First-principles data

According to PBEsol, monoclinic Ta-Pd-Ag-Hg compound Ta2Pd4Ag2Hg in Cm, monoclinic has a mean bond length at the Hg site for 12-fold coordination of 2.872 Å and a mean bond length at the Ag site for 12-fold coordination of 2.825 Å.
According to r²SCAN, a neutral gold antisite on the silicon site (Au_Si) in monoclinic gold copper silicide (AuCuSi2) in P2/m, monoclinic (32-atom cell) has a DOS near E_F (about ±0.4 eV) of 0.221 states/eV per atom.
At the r²SCAN level, rhombohedral Co-Pt-Al compound Co3PtAl4 in R3, rhombohedral shows a heat of formation of -0.55 eV per atom.
According to r²SCAN, a neutral missing iridium atom (v_Ir) in tetragonal Ti-Ir-Co-Al compound TiIrCoAl in P4mm, tetragonal (32-atom cell) (remark: doubtful: the result may have an error that comes from the set-up or the analysis) has an avg. 1NN radial relaxation around the defect (+ outward, − inward) of -0.058 Å.
According to HSE06, the (100) surface plane of monoclinic Au-Ag compound Au3Ag7 in C2/m, monoclinic (14.4 Å film) has a DOS near E_F (about ±0.2 eV) of 0.264 states/eV per atom.
According to PBEsol, monoclinic ordered MnCoSi0.25Ge0.75 in Pm, monoclinic has a degree of spin polarisation around E_F of -28.04 %, a largest atomic spin magnetic moment of 2.979 μB and a formation energy referenced to the Pnma phases of MnCoSi and MnCoGe of 2.046 meV per atom.
At the r2SCAN+SOC level, orthorhombic ordered VZn1.5Hg0.5Ga in Fmmm, orthorhombic shows a DOS near E_F (about ±0.4 eV) of 0.378 states/eV per atom and a formation energy referenced to the P4/mmm phases of VZn2Ga and VHg2Ga of 28.42 meV per atom.
At the r²SCAN level, palladium-site cadmium (Cd_Pd) in tetragonal Zr-Pd-Au compound Zr2PdAu3 in P4mm, tetragonal (1 in 4) shows an a-axis lattice constant of 3.569 Å, a unit-cell edge length c of 8.742 Å, a doped-site bond distance d_avg, averaged over the 10 nearest neighbours of 2.934 Å and a change in average atomic volume of 1.296 %.
At the PBEsol level, SrPtZn in P-6m2 shows a heat of formation of -0.64 eV per atom.
At the PBEsol level, tin-site titanium (Ti_Sn) in orthorhombic strontium tin oxide (Sr2SnO4) in Cmce, orthorhombic (1 in 4) shows a ΔE_sub of -4.60 eV.
According to N12, neutral hydrogen at an interstitial site (H_i) in monoclinic hafnium tin selenide (Hf3SnSe8) in P2/m, monoclinic (24-atom cell, from the pure elements) (remark: doubtful: it includes the strain energy of another functional's geometry) has an E_form of 0.27 eV.
At the r²SCAN level, neutral nitrogen at an interstitial site (N_i) in tetragonal strontium iridium silicide (SrIr2Si2) in I4/mmm, tetragonal (25-atom cell) shows a DOS near E_F (about ±0.4 eV) of 0.285 states/eV per atom.
According to SevenNet-l3i5 (machine-learned potential), tetragonal cesium gold hydride (Cs2AuH5) in I4mm, tetragonal has a C44 of 5.94 GPa, a Hill-averaged Poisson ratio of 0.279, a speed of sound (longitudinal, polycrystalline) of 2.042 km/s, a transverse elastic wave velocity in the polycrystal of 1.131 km/s and a Θ_D (elastic) of 131.9 K.
According to LDA, the (110) surface of zinc-blende BP in F-43m (4.8 Å film) (remark: doubtful: it includes the strain energy of another functional's geometry) has a surface energy of 2.37 J m⁻².
According to SevenNet-l3i5+D3(BJ) (machine-learned potential), tetragonal I4N4ThZr3 in I4mm, tetragonal has a Hill shear modulus of 18.67 GPa, a VRH-averaged elastic modulus E of 48.09 GPa, a highest Γ-point phonon frequency of the simulation cell of 726.0 cm⁻¹ and a Hill-averaged Poisson ratio of 0.288.
At the r²SCAN level, tetragonal La3N3Ni2Sb2 in I4/mmm, tetragonal shows a DOS near E_F (about ±0.4 eV) of 0.271 states/eV per atom.